Computed values

HZO (Pc), Ti_{Hf}–Mg_{Hf} pair, defect with net charge 0 in the polar orthorhombic polymorph, (001) planes occupied alternately by hafnium and zirconium
functional: r2SCAN
remark: such values missed their lab check
initial-state O 1s core-level binding energy shift relative to the pristine crystal for an atom 4.8 Å from the defect center: 0.16 eV

α-alumina, Oᵢ–Hf_{Al} pair, defect charge of +1
functional: r2SCAN
remark: such values missed their lab check
initial-state O 1s core-level binding energy shift relative to the pristine crystal for an atom 2.8 Å from the defect center: 0.57 eV
initial-state O 1s core-level binding energy shift relative to the pristine crystal for an atom 3.0 Å from the defect center: 0.65 eV
initial-state O 1s core-level binding energy shift relative to the pristine crystal for an atom 3.1 Å from the defect center: 0.50 eV
initial-state O 1s core-level binding energy shift relative to the pristine crystal for an atom 3.3 Å from the defect center: 0.22 eV
initial-state O 1s core-level binding energy shift relative to the pristine crystal for an atom 3.4 Å from the defect center: 0.44 eV
initial-state O 1s core-level binding energy shift relative to the pristine crystal for an atom 3.7 Å from the defect center: 0.60 eV

hafnon (hafnium silicate), Ti_{Hf}–N_{O} pair, defect charge of -1
functional: r2SCAN
remark: such values missed their lab check
initial-state O 1s core-level binding energy shift relative to the pristine crystal for an atom 2.2 Å from the defect center: -0.41 eV
initial-state ΔE_B(O 1s) w.r.t. perfect crystal (avg. of 2 atoms at r = 2.4 Å from defect center, lower-valued of 2 site types at this r): -0.46 eV
initial-state O 1s core-level binding energy shift relative to the pristine crystal, averaged over 2 atoms at 2.4 Å from the defect center (higher value of 2 inequivalent site types at that distance): -0.38 eV
initial-state Si 2p core-level binding energy shift relative to the pristine crystal for an atom 2.5 Å from the defect center: -0.63 eV
initial-state O 1s core-level binding energy shift relative to the pristine crystal for an atom 3.1 Å from the defect center: -0.79 eV
initial-state O 1s core-level binding energy shift relative to the pristine crystal for an atom 3.2 Å from the defect center: -0.76 eV

hexagonal La2O3 (P-3m1), Ge on La's site next to Si on La's site, charge 0
functional: r2SCAN
remark: such values missed their lab check
initial-state O 1s core-level binding energy shift relative to the pristine crystal for an atom 1.4 Å from the defect center: 0.17 eV
initial-state O 1s core-level binding energy shift relative to the pristine crystal for an atom 2.0 Å from the defect center: 0.16 eV
mean initial-state O 1s binding energy shift of 2 atoms at 2.4 Å from the defect centre, relative to the pristine crystal: 0.51 eV
mean initial-state O 1s binding energy shift of 2 atoms at 3.1 Å from the defect centre, relative to the pristine crystal: 0.41 eV
mean initial-state O 1s binding energy shift of 2 atoms at 3.5 Å from the defect centre, relative to the pristine crystal: -0.24 eV
initial-state O 1s core-level binding energy shift relative to the pristine crystal for an atom 4.0 Å from the defect center: 0.42 eV